At the r2SCAN level, Sc₃SbS₃ (space group #8) (remark: doubtful) shows a hole effective mass (harmonic mean over directions) of 1.150 m_0.
According to PBEsol, SrMoF₆ (space group #12) ((100) biaxial strain, ε = +1.5%) has a magnetic moment per atom of 0.2 μ_B/atom.